Within DFT (r2SCAN), post-aragonite barium carbonate is found to have an energy above hull of 47 meV/atom, a cohesive energy of 6.04 eV/atom and a density of 4.93 g/cm³. Experimentally, BaCO3 (Pnma) has a density of 4.3 g/cm³ (synthetic).